First-principles data

r2SCAN run on Rh2AgSn (Fm-3m, cubic) finished: calculated band gap = 0.00 eV
HSE06 run on SnGeCl2F2 (P2_1, monoclinic) finished: calculated band gap = 4.49 eV